Simulation summary

Compound & Symmetry & Method & Remark & Net magnetic moment [μB per atom] \\
\hline
rhombohedral MgTaN$_{2}$ & R$\bar{3}$m, #166 & DFT (r2SCAN) & - & 0.00 \\
rhombohedral Ti$_{2}$PTe$_{2}$ & R$\bar{3}$m, #166 & optB86b-vdW & - & 0.00 \\
orthorhombic PbZnO$_{2}$ & Cmcm, #63 & hybrid DFT (HSE06) & - & 0.00 \\
tetragonal GaPSe$_{4}$ & I$\bar{4}$, #82 & DFT (r2SCAN) & - & 0.00 \\
monoclinic GaV$_{2}$O$_{4}$F & C2/m, #12 & r²SCAN+U & the magnetic order is undecided & 0.50 \\
Cs2TlAs4P3 & Cc & r²SCAN+rVV10 & - & 0.00 \\
monoclinic BaMg$_{3}$GeN$_{4}$ & Cm, #8 & DFT (r2SCAN) & - & 0.00 \\
orthorhombic Pt$_{2}$SiS$_{2}$ & Pbcn, #60 & DFT (r2SCAN) & - & 0.00 \\
Ba4Sr4PbFe4Hf2O16Br6 & P2/m & r²SCAN+U & - & 0.00 \\
triclinic Ca$_{2}$SnSiO$_{4}$I$_{2}$ & P$\bar{1}$, #2 & DFT (r2SCAN) & - & 0.00 \\
rhombohedral Mg$_{3}$BeSi$_{2}$O$_{8}$ & R3, #146 & DFT (r2SCAN) & - & 0.00 \\
tetragonal NiGe$_{2}$O$_{6}$ & P4$_{2}$/mnm, #136 & DFT (r2SCAN) & - & 0.00 \\